We ran TASK on r²SCAN geometries on InP (F-43m) with Si replacing 1.56% of the In atoms (3.1×10²⁰ cm⁻³) (periodic impurity array (q = 0), undoped r2SCAN+rVV10 latt. params., w/o SOC) (remark: the same calculation in HSE06 missed its lab check) and found that its rise of the absorption edge (undoped host with as many electrons in rigid bands) is 0.712 eV, its optical effective mass (undoped host with as many electrons in rigid bands) is 0.267 m_e and its unscreened plasma energy (undoped host with as many electrons in rigid bands) is 1.26 eV.

We ran DFT-r2SCAN on Ge (Fd-3m) doped with 1.56 at.% substitutional Ga (6.8×10²⁰ cm⁻³) (periodic dopants in the neutral charge state, undoped r2SCAN lattice vectors, spin-orbit effects omitted, bottom of the conduction band taken at L) (remark: the same calculation in HSE06 missed its lab check) and found that its rise of the absorption edge (undoped host with as many holes in rigid bands) is 0.637 eV, its optical effective mass (undoped host with as many holes in rigid bands) is 0.287 m_e and its unscreened plasma energy (undoped host with as many holes in rigid bands) is 1.81 eV.